When an O atom (bonded to 2 In and 2 Zn at 1.99 to 2.20 Å) in reduced-density amorphous InGaZnO4 (ρ = 4.75 g cm⁻³) (defect-free quenched configuration #5) is calculated with DFT (r2SCAN) (remark: such values missed their lab check; a learned potential made the glass), the ¹⁷O quadrupolar coupling constant C_Q is -2.57 MHz and the quadrupolar asymmetry parameter ηQ is 0.88.